Computed values

Compound, Space group, System, Method, Remark, Surface energy per unit area [J/m2]
TaW2Mo2, R-3m, (12-35) surface, DFT (r2SCAN), -, 3.45
trigonal La3DyNi4, P3m1, (0001) facet, DFT (r2SCAN), -, 0.47
monoclinic LiSr3AlSb2Se2, P2/m, (113) facet, r2SCAN+rVV10, -, 0.58
tetragonal SrNdAlGeO6, P4/n, (111) facet, DFT (r2SCAN), -, 1.38
CuBO2, I-42d, (103) surface, DFT (r2SCAN), -, 0.54
orthorhombic Ba2PdH4, Pnma, (001) facet, r2SCAN+rVV10, -, 0.65
triclinic Ta5W4C10, P-1, (2-10) facet, DFT (r2SCAN), -, 1.56
tetragonal CoTe, P4/nmm, "(001) facet, treated as non-magnetic", DFT (LDA), -, 0.23
trigonal RbSiF5, P-3m1, (0001) facet, r2SCAN+rVV10, -, 0.10
La3SnC, Pnma, (001) surface, DFT (r2SCAN), -, 0.82
trigonal Al8Sn5N8, P3m1, (0001) facet, DFT (r2SCAN), -, 0.35
RbTaWO6, Pnma, "(011) surface, another cut", DFT (r2SCAN), perhaps lowered by a distortion, 0.49